Computed values

compound & space group & system & functional & remark & surface energy [J/m2] \\
\hline
Cu5Al & P-62m & (10-10) surface, 11.5 Å film & r2SCAN & - & 1.84 \\
Rh5 Sr1 Y4 & No. 123 & (110) facet, 9.6 Å film & MACE-MPA-0 (machine-learned potential) & - & 1.01 \\
Au5 Sn4 & No. 87 & (001) facet, 8.1 Å film & optB88-vdW & doubtful: it includes the strain energy of another functional's geometry & 0.57 \\
F1 H1 K2 & No. 166 & (10-10) facet, 6.7 Å film & r2SCAN+D4 & - & 0.52 \\
C2 O1 Ti4 & No. 12 & (001) facet, 9.2 Å film & optB88-vdW & doubtful: it includes the strain energy of another functional's geometry & 2.44 \\
As4 Be1 Sn2 Zn1 & No. 82 & (100) facet, 11.4 Å film & PET-MAD-S 1.6 (machine-learned potential) & - & 0.88 \\
Co1 Mo1 Ru2 & No. 187 & (11-20) facet, 6.7 Å film & PBEsol & - & 2.96 \\
ZrTaC2 & P4/nmm & (100) surface, 8.0 Å film & MS1 & doubtful: it includes the strain energy of another functional's geometry & 3.11 \\
Cd2 Mg1 S2 Te1 & No. 156 & (11-20) facet, 6.4 Å film & r2SCAN & - & 0.39 \\
Ag2 Ni1 O2 Se2 Sr2 & No. 139 & (100) facet, 7.9 Å film & r2SCAN & - & 0.94 \\
Ca2 Pt2 Sn1 & No. 71 & (100) facet, 8.9 Å film & r2SCAN+SOC & doubtful: it includes the strain energy of another functional's geometry & 1.03 \\
ScCuSe2 & P3m1 & (11-20) surface, 15.5 Å film & PBEsol+U & doubtful: it includes the strain energy of another functional's geometry & 0.60 \\
Ta5Mo4Ni & P4/mmm & (110) surface, 9.0 Å film & HSE12s & doubtful: it includes the strain energy of another functional's geometry & 2.86 \\
CsCl-type CsH & - & (110) facet, 13.1 Å film & WC & doubtful: it includes the strain energy of another functional's geometry & 0.18 \\
YScSi & I4/mmm & (100) surface, 6.3 Å film & r2SCAN & - & 1.44 \\
TiPdSi & P-62m & (10-10) surface, 9.2 Å film & PBEsol & - & 2.34 \\